pair of neutral Rb and Cd atoms in vacuum, lowest electronic state found, relative to the separate atoms
functional: scalar-relativistic PBE0
remark: not checked against measurements
interaction energy at a separation of 3.5 Å: -0.024 eV

an isolated pair of neutral Mn and Ni atoms, lowest electronic state found, relative to the separate atoms
functional: scalar-relativistic Hartree-Fock
remark: not checked against measurements
interaction energy at a separation of 2 Å: 2.967 eV

pair of neutral Fe and Ba atoms in vacuum, lowest electronic state found, relative to the separate atoms
functional: scalar-relativistic r2SCAN
remark: not checked against measurements
interaction energy at a separation of 2.2 Å: -0.921 eV

pair of neutral C and V atoms in vacuum, lowest electronic state found, relative to the separate atoms
functional: scalar-relativistic CCSD(T)
remark: not checked against measurements
interaction energy at a separation of 0.1 Å: 10057.5 eV
interaction energy at a separation of 0.125 Å: 7050.5 eV
interaction energy at a separation of 0.15 Å: 5185.2 eV
interaction energy at a separation of 0.2 Å: 3031.0 eV
interaction energy at a separation of 0.25 Å: 1888.7 eV
interaction energy at a separation of 0.3 Å: 1241.7 eV

pair of neutral Ne and As atoms in vacuum, lowest electronic state found, relative to the separate atoms
functional: scalar-relativistic MP2
remark: not checked against measurements
interaction energy at a separation of 1 Å: 51.64 eV
interaction energy at a separation of 1.1 Å: 32.22 eV
interaction energy at a separation of 1.2 Å: 20.76 eV
interaction energy at a separation of 1.3 Å: 13.87 eV
interaction energy at a separation of 1.4 Å: 9.630 eV
interaction energy at a separation of 1.5 Å: 6.971 eV

an isolated pair of neutral H and Ti atoms, lowest electronic state found, relative to the separate atoms
functional: scalar-relativistic MP2
remark: not checked against measurements
interaction energy at a separation of 0.05 Å: 4496.9 eV
interaction energy at a separation of 0.07 Å: 2869.3 eV
interaction energy at a separation of 0.1 Å: 1712.0 eV
interaction energy at a separation of 0.125 Å: 1213.5 eV
interaction energy at a separation of 0.15 Å: 906.8 eV
interaction energy at a separation of 0.2 Å: 560.6 eV

pair of neutral Al and Sr atoms in vacuum, lowest electronic state found, relative to the separate atoms
functional: scalar-relativistic ωB97M-V
remark: not checked against measurements
interaction energy at a separation of 0.5 Å: 1029.5 eV
interaction energy at a separation of 0.6 Å: 583.3 eV
interaction energy at a separation of 0.7 Å: 350.1 eV
interaction energy at a separation of 0.8 Å: 226.6 eV
interaction energy at a separation of 0.9 Å: 155.0 eV
interaction energy at a separation of 1 Å: 108.9 eV

an isolated pair of neutral Na and Lu atoms, lowest electronic state found, relative to the separate atoms
functional: scalar-relativistic PBE0
remark: not checked against measurements
interaction energy at a separation of 0.25 Å: 7469.9 eV
interaction energy at a separation of 0.3 Å: 4794.9 eV
interaction energy at a separation of 0.35 Å: 3170.3 eV
interaction energy at a separation of 0.4 Å: 2182.3 eV
interaction energy at a separation of 0.45 Å: 1553.8 eV
interaction energy at a separation of 0.5 Å: 1130.5 eV

pair of neutral Se and Ag atoms in vacuum, lowest electronic state found, relative to the separate atoms
functional: scalar-relativistic LDA
remark: not checked against measurements
interaction energy at a separation of 0.3 Å: 9723.8 eV
interaction energy at a separation of 0.35 Å: 6528.6 eV
interaction energy at a separation of 0.4 Å: 4608.1 eV
interaction energy at a separation of 0.45 Å: 3275.9 eV
interaction energy at a separation of 0.5 Å: 2331.0 eV
interaction energy at a separation of 0.6 Å: 1275.1 eV

pair of neutral F and Ga atoms in vacuum, lowest electronic state found, relative to the separate atoms
functional: scalar-relativistic ωB97M-V
remark: not checked against measurements
interaction energy at a separation of 0.15 Å: 9414.6 eV
interaction energy at a separation of 0.2 Å: 5363.9 eV
interaction energy at a separation of 0.25 Å: 3399.0 eV
interaction energy at a separation of 0.3 Å: 2280.8 eV
interaction energy at a separation of 0.35 Å: 1535.4 eV
interaction energy at a separation of 0.4 Å: 1058.5 eV

pair of neutral B and Pd atoms in vacuum, lowest electronic state found, relative to the separate atoms
functional: scalar-relativistic MP2
remark: not checked against measurements
interaction energy at a separation of 0.125 Å: 10506.3 eV
interaction energy at a separation of 0.15 Å: 7617.3 eV
interaction energy at a separation of 0.2 Å: 4503.5 eV
interaction energy at a separation of 0.25 Å: 2873.1 eV
interaction energy at a separation of 0.3 Å: 1890.0 eV
interaction energy at a separation of 0.35 Å: 1283.5 eV

pair of neutral Na and Sn atoms in vacuum, lowest electronic state found, relative to the separate atoms
functional: scalar-relativistic PBE0
remark: not checked against measurements
interaction energy at a separation of 0.25 Å: 6104.5 eV
interaction energy at a separation of 0.3 Å: 4032.2 eV
interaction energy at a separation of 0.35 Å: 2813.5 eV
interaction energy at a separation of 0.4 Å: 2011.3 eV
interaction energy at a separation of 0.45 Å: 1450.9 eV
interaction energy at a separation of 0.5 Å: 1064.1 eV

pair of neutral Sc and Ti atoms in vacuum, lowest electronic state found, relative to the separate atoms
functional: scalar-relativistic Hartree-Fock
remark: not checked against measurements
interaction energy at a separation of 0.5 Å: 928.1 eV
interaction energy at a separation of 0.6 Å: 544.5 eV
interaction energy at a separation of 0.7 Å: 313.4 eV
interaction energy at a separation of 0.8 Å: 186.6 eV
interaction energy at a separation of 0.9 Å: 120.7 eV
interaction energy at a separation of 1 Å: 79.47 eV

pair of neutral Zn and Pd atoms in vacuum, lowest electronic state found, relative to the separate atoms
functional: scalar-relativistic LDA
remark: not checked against measurements
interaction energy at a separation of 0.7 Å: 611.8 eV
interaction energy at a separation of 0.8 Å: 366.5 eV
interaction energy at a separation of 0.9 Å: 228.0 eV
interaction energy at a separation of 1 Å: 143.6 eV
interaction energy at a separation of 1.1 Å: 90.57 eV
interaction energy at a separation of 1.2 Å: 56.70 eV

an isolated pair of neutral Sc and Kr atoms, lowest electronic state found, relative to the separate atoms
functional: scalar-relativistic r2SCAN
remark: not checked against measurements
interaction energy at a separation of 2 Å: 3.528 eV
interaction energy at a separation of 2.2 Å: 1.731 eV
interaction energy at a separation of 2.4 Å: 0.905 eV
interaction energy at a separation of 2.6 Å: 0.496 eV
interaction energy at a separation of 2.8 Å: 0.292 eV
interaction energy at a separation of 3 Å: 0.182 eV

pair of neutral K and Bi atoms in vacuum, lowest electronic state found, relative to the separate atoms
functional: scalar-relativistic CCSD(T)
remark: not checked against measurements
interaction energy at a separation of 0.9 Å: 301.7 eV
interaction energy at a separation of 1 Å: 201.4 eV

pair of neutral Cl and Ga atoms in vacuum, lowest electronic state found, relative to the separate atoms
functional: scalar-relativistic r2SCAN
remark: not checked against measurements
interaction energy at a separation of 1.1 Å: 50.10 eV
interaction energy at a separation of 1.2 Å: 31.50 eV
interaction energy at a separation of 1.3 Å: 18.81 eV
interaction energy at a separation of 1.4 Å: 10.24 eV
interaction energy at a separation of 1.5 Å: 4.531 eV
interaction energy at a separation of 1.6 Å: 0.790 eV

pair of neutral Cl and Ba atoms in vacuum, lowest electronic state found, relative to the separate atoms
functional: scalar-relativistic Hartree-Fock
remark: not checked against measurements
interaction energy at a separation of 0.25 Å: 9766.2 eV
interaction energy at a separation of 0.3 Å: 6426.6 eV
interaction energy at a separation of 0.35 Å: 4330.8 eV
interaction energy at a separation of 0.4 Å: 3043.8 eV
interaction energy at a separation of 0.45 Å: 2220.4 eV
interaction energy at a separation of 0.5 Å: 1667.9 eV

pair of neutral Sr and Hg atoms in vacuum, lowest electronic state found, relative to the separate atoms
functional: scalar-relativistic PBE0
remark: not checked against measurements
interaction energy at a separation of 1.4 Å: 51.32 eV
interaction energy at a separation of 1.5 Å: 35.64 eV
interaction energy at a separation of 1.6 Å: 25.19 eV
interaction energy at a separation of 1.8 Å: 13.18 eV
interaction energy at a separation of 2 Å: 7.121 eV
interaction energy at a separation of 2.2 Å: 3.992 eV

an isolated pair of neutral He and Rh atoms, lowest electronic state found, relative to the separate atoms
functional: scalar-relativistic r2SCAN
remark: not checked against measurements
interaction energy at a separation of 2.2 Å: 0.190 eV
interaction energy at a separation of 2.4 Å: 0.122 eV
interaction energy at a separation of 2.6 Å: 0.080 eV
interaction energy at a separation of 2.8 Å: 0.051 eV

pair of neutral Ni and Hg atoms in vacuum, lowest electronic state found, relative to the separate atoms
functional: scalar-relativistic LDA
remark: not checked against measurements
interaction energy at a separation of 1.4 Å: 27.85 eV
interaction energy at a separation of 1.5 Å: 17.02 eV
interaction energy at a separation of 1.6 Å: 10.07 eV
interaction energy at a separation of 1.8 Å: 2.863 eV
interaction energy at a separation of 2 Å: 0.534 eV
interaction energy at a separation of 2.2 Å: -0.769 eV

pair of neutral Y and Re atoms in vacuum, lowest electronic state found, relative to the separate atoms
functional: scalar-relativistic Hartree-Fock
remark: not checked against measurements
interaction energy at a separation of 0.35 Å: 9878.9 eV
interaction energy at a separation of 0.4 Å: 6792.3 eV
interaction energy at a separation of 0.45 Å: 4777.1 eV
interaction energy at a separation of 0.5 Å: 3378.8 eV
interaction energy at a separation of 0.6 Å: 1781.4 eV
interaction energy at a separation of 0.7 Å: 1020.5 eV

pair of neutral H and As atoms in vacuum, lowest electronic state found, relative to the separate atoms
functional: scalar-relativistic PBE0
remark: not checked against measurements
interaction energy at a separation of 1.2 Å: -1.276 eV
interaction energy at a separation of 1.3 Å: -2.225 eV

an isolated pair of neutral Mg and S atoms, lowest electronic state found, relative to the separate atoms
functional: scalar-relativistic r2SCAN
remark: not checked against measurements
interaction energy at a separation of 0.125 Å: 9827.5 eV
interaction energy at a separation of 0.15 Å: 7230.6 eV
interaction energy at a separation of 0.2 Å: 4236.0 eV
interaction energy at a separation of 0.25 Å: 2662.0 eV
interaction energy at a separation of 0.3 Å: 1778.5 eV
interaction energy at a separation of 0.35 Å: 1256.3 eV

pair of neutral Se and Pb atoms in vacuum, lowest electronic state found, relative to the separate atoms
functional: scalar-relativistic LDA
remark: not checked against measurements
interaction energy at a separation of 0.8 Å: 622.5 eV
interaction energy at a separation of 0.9 Å: 381.2 eV
interaction energy at a separation of 1 Å: 236.1 eV

pair of neutral H and Os atoms in vacuum, lowest electronic state found, relative to the separate atoms
functional: scalar-relativistic Hartree-Fock
remark: not checked against measurements
interaction energy at a separation of 0.3 Å: 509.8 eV
interaction energy at a separation of 0.35 Å: 351.4 eV
interaction energy at a separation of 0.4 Å: 250.0 eV

an isolated pair of neutral He and Kr atoms, lowest electronic state found, relative to the separate atoms
functional: scalar-relativistic PBE0
remark: the same calculation in r2SCAN missed its lab check on noble gases' repulsion below 80 eV
interaction energy at a separation of 0.07 Å: 8677.9 eV
interaction energy at a separation of 0.1 Å: 5087.4 eV
interaction energy at a separation of 0.125 Å: 3542.4 eV
interaction energy at a separation of 0.15 Å: 2573.3 eV
interaction energy at a separation of 0.2 Å: 1477.2 eV
interaction energy at a separation of 0.25 Å: 928.1 eV

pair of neutral Zn and Rh atoms in vacuum, lowest electronic state found, relative to the separate atoms
functional: scalar-relativistic ωB97M-V
remark: not checked against measurements
interaction energy at a separation of 2.2 Å: -1.054 eV

pair of neutral B and Zr atoms in vacuum, lowest electronic state found, relative to the separate atoms
functional: scalar-relativistic LDA
remark: not checked against measurements
interaction energy at a separation of 0.125 Å: 9348.1 eV
interaction energy at a separation of 0.15 Å: 6746.4 eV
interaction energy at a separation of 0.2 Å: 3923.6 eV
interaction energy at a separation of 0.25 Å: 2543.1 eV
interaction energy at a separation of 0.3 Å: 1730.0 eV
interaction energy at a separation of 0.35 Å: 1195.6 eV

an isolated pair of neutral Co and Pd atoms, lowest electronic state found, relative to the separate atoms
functional: scalar-relativistic PBE0
remark: not checked against measurements
interaction energy at a separation of 0.7 Å: 559.2 eV
interaction energy at a separation of 0.8 Å: 321.8 eV
interaction energy at a separation of 0.9 Å: 193.5 eV
interaction energy at a separation of 1 Å: 119.4 eV
interaction energy at a separation of 1.1 Å: 74.31 eV
interaction energy at a separation of 1.2 Å: 46.08 eV

pair of neutral Si and Pb atoms in vacuum, lowest electronic state found, relative to the separate atoms
functional: scalar-relativistic CCSD(T)
remark: not checked against measurements; lacks spin-orbit coupling, which matters here
interaction energy at a separation of 1.6 Å: 9.795 eV
interaction energy at a separation of 1.8 Å: 2.811 eV
interaction energy at a separation of 2 Å: -0.253 eV
interaction energy at a separation of 2.2 Å: -1.755 eV

pair of neutral Mo and Ir atoms in vacuum, lowest electronic state found, relative to the separate atoms
functional: scalar-relativistic ωB97M-V
remark: not checked against measurements
interaction energy at a separation of 0.8 Å: 663.4 eV
interaction energy at a separation of 0.9 Å: 391.9 eV
interaction energy at a separation of 1 Å: 234.2 eV